Cu2HgGeSe2S2 (space group C2); DFT-r2SCAN; compression modulus 69 GPa
Ni3Ca2O8 (space group C2/m); r2SCAN+U; compression modulus 147 GPa
GaNi5S (space group P4/mmm); DFT-r2SCAN; compression modulus 194 GPa
Mn2MgSr3O7 (space group Pmm2); r2SCAN+U; compression modulus 122 GPa
NiLaAs (space group P-6m2); DFT-r2SCAN; compression modulus 103 GPa
ScRu5Al4 (space group P4/mmm); DFT-r2SCAN; compression modulus 201 GPa
YbCs2Cl4 (space group I4/mmm); r2SCAN+rVV10; compression modulus 22 GPa
WCrN2 (space group Amm2); DFT-r2SCAN; compression modulus 276 GPa